Compound; Space group; experimental value; Theory; Remark; Heat of formation [eV atom⁻¹]
tetragonal Ba₂ZrS₂Se₂; I4/mmm, #139; -; WC; doubtful: it includes the strain energy of another functional's geometry; -1.93
rhombohedral ordered MgS₀.₂Se₀.₈; R3m, #160; -; optB88-vdW; -; -1.42
trigonal InAl₅N₆; P31m, #157; -; RPA@r2SCAN; -; -1.33
Ta3RuVN5; P3m1; -; GGA-PBEsol; -; -0.85
tetragonal CaAgIn₅; P4/mmm, #123; -; HSE; doubtful: it includes the strain energy of another functional's geometry; -0.21
orthorhombic ordered BaZn₀.₂₅Cd₀.₇₅Sn; Imm2, #44; -; MACE-MPA-0 (machine-learned potential); -; -0.53
orthorhombic InGa₄Sb₃Te₃; Pmm2, #25; -; LAK; doubtful: it includes the strain energy of another functional's geometry; -0.32
CuAg2SbTe4; Cmmm; -; GGA-PBEsol; -; -0.02
Ga2SSe2; Imm2; -; GGA-PBEsol; -; -0.60
orthorhombic Ag₂CdHfS₂Te₂; Fmm2, #42; -; optB88-vdW; doubtful: it includes the strain energy of another functional's geometry; -0.55
tetragonal ordered Sn₀.₂₅Ge₀.₅Si₀.₂₅Se₂; P4̄, #81; -; PET-OMat-S (machine-learned potential); -; -0.31
rhombohedral MgHf₂C; R3m, #160; -; r2SCAN-L; doubtful: it includes the strain energy of another functional's geometry; -0.53
trigonal NiRu₂Al₃; P3̄m1, #164; -; r²SCAN; -; -0.78
monoclinic ordered KI₀.₅Br₁.₅; C2/m, #12; -; GGA-PBEsol; -; -1.33
tetragonal BaZrN₂; I4̄2d, #122; -; LDA; doubtful: it includes the strain energy of another functional's geometry; -1.77
tetragonal Ta₂Al; I4/mmm, #139; Ta2Al (P42/mnm): formation enthalpy -34.2 kJ/mol, or -0.118 eV/atom (298 K, Knudsen effusion mass spectrometry); SOGGA; -; -0.10
Cd5ZnS4Se2; Pmm2; -; LDA; -; -0.65
tetragonal W₂RuNi; I4/mmm, #139; -; SevenNet-l3i5 (machine-learned potential); -; 0.06
BaBeSnO4; Cm; -; HSE; -; -2.33
HfZrIn; P63/mmc; -; LDA; -; -0.27
orthorhombic SrScPO; Pmc2₁, #26; -; r²SCAN; -; -2.34
hexagonal CsPbSb; P6₃mc, #186; -; AM05; -; -0.30
monoclinic ordered Sc₃Pt₂Al₀.₅Ga₀.₅; C2/m, #12; -; r²SCAN; -; -1.13
tetragonal SnAuAgIn; P4₂/mmc, #131; -; HSE; -; 0.01
LiSeO3F; C2/m; -; r²SCAN; doubtful: it includes the strain energy of another functional's geometry; -1.39
rhombohedral Zr₂GaN; R3m, #160; -; HSE; doubtful: it includes the strain energy of another functional's geometry; -1.23
trigonal TaHfMoS₆; P3m1, #156; -; mBEEF; doubtful: it includes the strain energy of another functional's geometry; -1.04
tetragonal NaTaAs₂; I4̄2d, #122; -; PET-MAD-S 1.6 (machine-learned potential); -; -0.25
cubic Ra₂CdSeO₆; Fm3̄m, #225; -; GGA-PBEsol; -; -1.71
Na6OPo2; P-3m1; -; r²SCAN; -; -1.09
monoclinic ScClIBr; C2, #5; -; vdW-DF3-opt1; -; -2.01
Ga5N4As; Imm2; -; r2SCAN+SOC; doubtful: it includes the strain energy of another functional's geometry; -0.41